Computed values

When a complex of a Ti-on-Hf substitution and an O interstitial in monoclinic hafnium dioxide (charge -1, spin 1/2, about C1 symmetry, nucleus: Hf with 7 O at 2.05 to 2.25 Å, 3.16 Å from the atom with the most spin) is calculated with HSE06 (remark: this charge is never the stable one; the isotropic part lacks core polarization), the principal component of A(¹⁷⁷Hf) with the smallest absolute value is -10.2 MHz, the hafnium-177 hyperfine interaction tensor eigenvalue with the middle absolute value is -10.4 MHz and the principal component of A(¹⁷⁷Hf) with the largest absolute value is -11.5 MHz.

We ran r²SCAN+rVV10 on a C atom (in CH3; bonded to 3 H, and to In of the surface) of the adsorbed product of the step InMe3 → InMe2* + Me* on bare InAs(110) surface (at a coverage of 0.64/nm²) (remark: the product may have lower forms) and found that its length of the C–H bond is 1.09 Å, its C(adsorbate)-In(surface) bond distance is 2.17 Å and its z coordinate relative to the highest non-hydrogen atom of the slab without adsorbate is 1.6 Å.

We ran ωB97X-D3(BJ) on the reactant complex of the gas-phase silylation CuI + SiH2Cl2 → Cu(SiHCl2) + HI (singlet) and found that its r_H–I (bond formed during the reaction) is 4.14 Å and its Mayer bond order (MBO) of the H–I bond created during the reaction is 0.00.

When a complex of a N-on-O antisite defect and an O vacancy defect in Si2N2O (disilicon dinitride oxide) (space group Cmc2_1) (ground-state configuration in each charge state) is calculated with HSE06 (remark: not checked against measurements), the V_rel (q = -1, EF = VBM) is -5.2 Å3, the relaxation volume for q = -1, EF at the CBM is -14.5 Å3, the sensitivity of the defect formation energy to biaxial tensile strain in the (001) plane, charge state -1, electron chemical potential at the VBM is 127 meV/% and the rate of change of formation energy with axial tensile strain, stress applied along [100] only, charge -1, electron chemical potential at the valence band maximum is 72 meV/%.

We ran LAK on r²SCAN geometries on an H atom (neighbours Zn at 1.89 Å (which has 4 O), In at 1.94 Å (5 O), In at 2.06 Å (6 O), In at 2.26 Å (5 O); nearest O at 2.43 and 2.45 Å) at an O vacancy holding one H (charge +1; as H on metal; the missing O was bonded to 3 In and 1 Zn; nearest metals In at 1.8 Å, In at 2.0 Å, Zn at 2.2 Å, In at 2.4 Å and In at 3.4 Å) in amorphous indium zinc oxide with an atomic In:Zn ratio of 5:1 (remark: such values missed their lab check, which had only other elements; a learned potential made the glass; includes a lasting rearrangement of the glass; the sign means little, as η is near 1) and found that its ²H quadrupole coupling C_Q (eQV_zz/h) is 0.014 MHz and its EFG asymmetry parameter η is 0.98.

We ran a mean-field microkinetic model on optB88-vdW//rev-vdW-DF2 (worse than guessing on published processes) on TiSi2 growth on silicon-terminated C49-TiSi2(021) (indexed with a < c < b) by thermal ALD with sequential Ti(C6H6)2 and SiH2I2 pulses (doses: 10 Pa for 2 s then 100 Pa for 10 s, with 5 s purges) (remark: this model missed its lab check; growth from the precursor alone may be false; the model has no sink for the precursor's carbon, so any that stays limits growth; some by-products' volatility is assumed; no growth of TiSi2, with solid C favoured; that may be false, as this functional puts deposition too far uphill; the lack of growth may be false, as a ligand can't leave in the model) and found that its net per-cycle Si growth at 200 °C is 0.00 atoms/nm², its net per-cycle Ti growth at 200 °C is 0.00 atoms/nm², its net per-cycle Si growth at 300 °C is 0.0069 atoms/nm² and its net per-cycle Ti growth at 300 °C is 0.00 atoms/nm².

When a Ga atom (in CH2Ga; bonded to C, and to 3 O of the surface) of the adsorbed product of the step O-GaMe2* → O-Ga(CH2)* + CH4 (earlier: GaMe3 binds at O-H and loses Me as CH4) on hydroxylated β-Ga2O3(010) surface with 5.8 terminal and 5.8 bridging OH groups per nm² (at a coverage of 0.73/nm²) is calculated with PBEsol ΔSCF on r²SCAN+rVV10 geometries (remark: its lab check passed, but had no case like this; the product may have lower forms), the Ga 2p3/2 chemical shift referenced to the substrate's own Ga 2p3/2 line is 0.42 eV.

We ran DD-PBE0 on HSE06 geometries on a complex of a vanadium-on-Si substitution and a C interstitial in 4H-carborundum (space group P6_3mc) (4H polytype, charge +2, spin 1/2, on the quasi-cubic site of Si, about Cs symmetry, nucleus: Si with 4 C at 1.87 to 1.90 Å, 4.09 Å from the atom with the most spin, mean of 2 alike) (remark: the isotropic part lacks core polarization) and found that its ²⁹Si a_iso is -12.2 MHz and its ²⁹Si anisotropic HFCC A_aniso (A∥ = A_iso + 2A_aniso) is -2.38 MHz.

We ran r²SCAN+rVV10 on the band of the antisymmetric N-C stretch of CH3 bonded to N (mixed with the rock of CH3 bonded to N; the lower in wavenumber of 2 such; 2 modes per cell) at the reacting site after the step Ta(NMe2)5 → Ta(NMe2)4* + NMe2* on clean Ru(0001) surface (in-plane cell area of 1.0 nm²) (remark: such values missed their lab check in r2SCAN+rVV10; the product may have lower forms) and found that its minimum harmonic wavenumber among the band's modes is 1018 1/cm and its ν̃_harm of the band's highest-wavenumber component is 1031 1/cm.

We ran r²SCAN ΔSCF on HSE06 geometries on an N atom (bonded to 3 Ga at 1.87 to 1.98 Å and 1 Al at 1.94 Å; 3.3 Å from the defect's centre; 4.2 Å into the Al0.25Ga0.75N from the interface at the N face (000-1) of GaN) at an N vacancy (charge +3; 4.1 Å into the Al0.25Ga0.75N from the interface at the N face (000-1) of GaN) in a stack of pseudomorphic Al0.25Ga0.75N on GaN(0001) (remark: atoms' shifts narrowly missed their lab check; one small model of the interface; the alloy is an ordered stand-in) and found that its defect-induced shift in the N 1s binding energy of the same atom is 1.29 eV.

When near-interface oxygen vacancy in a-SiO2/a-InGaZnO4, structural model 2 (at a depth of 5.7 Å in amorphous SiO2 from interface 2) is calculated with TASK (remark: one site in one model; a metastable level in HSE06; a lower state of another sort isn't counted; the same calculation in HSE06 missed its lab check), the Fermi level above the amorphous InGaZnO4 VBM at which charge states +2 and +1 have equal formation energy is 1.65 eV.

When HCl dissociation (HCl* → Cl* + H*) on Ni/Si-terminated NiSi(111) carrying 6.9 preadsorbed Cl per square nanometre (in-plane cell area 1.16 nm²) is calculated with rev-vdW-DF2 (remark: this method missed its lab check on clean surfaces' barriers; the layer rearranges into a higher form than its reference, and a lower one may exist), the Ea of the reverse step, with the products adsorbed apart as the reference is 1.05 eV.

When an As-on-Sn substitution in ordered inverse spinel dizinc stannate (space group P4_122) is calculated with DD-RSH-CAM (remark: a lower state may be missing; the host's gap may be too wide; this method missed its lab check), the (+/-) transition level above the valence band is 4.62 eV and the (+/-) transition level below the conduction band is 0.16 eV.

We ran r²SCAN on Ge on P's site at the P core of the 30° Shockley partial in BP (space group F-43m) (Burgers vector 1/6⟨112⟩, line along ⟨110⟩, glide plane (111), core structure: glide set, with its core atoms paired along the line, one defect per 12.8 Å of line) (remark: this method missed its lab check in Si; includes the potential of a charged line, which depends on the cell) and found that its defect–dislocation binding energy for q = -1, positive for attraction is 0.92 eV.

We ran HSE06-D3(BJ)//r²SCAN+rVV10 on the reaction O-SiHCl2* + H2O → O-SiCl2(OH)* + H2 (co-reactant's ligand exchange; following O-H* + SiHCl3 → O-SiHCl2* + HCl; the grafted Si is bonded to one O of the surface) on α-cristobalite SiO2(101) at a hydroxyl coverage of 4.9 nm⁻² (one OH per silanol Si) (in-plane supercell area of 1.63 nm²) (remark: not checked against measurements) and found that its adsorption energy E_ads of the reactant (negative = exothermic) is -0.71 eV, its energy of the separated products relative to the separated reactants is -1.08 eV, its energy of reaction ΔEr at the most favourable site studied (reactants and products both separated) is -1.15 eV, its reaction energy ΔEr before product desorption, referenced to the separated reactants is -1.16 eV and its gaseous product desorption energy is 0.08 eV.

When Sn4Ni3 (space group C2/m) (isotypic with Ni3Sn4 (b < c < a, β = 105°), stretched along [001] with all other stresses free to relax) is calculated with r²SCAN, the true axial stress σt under 1% tensile strain is 1.38 GPa, the true axial stress σt under 2.5% tensile strain is 3.14 GPa, the true axial stress σt under 5% tensile strain is 5.49 GPa, the true axial stress σt under 7.5% tensile strain is 6.93 GPa, the true axial stress σt under 8.8% tensile strain is 7.35 GPa and the true axial stress σt under 10% tensile strain is 7.54 GPa.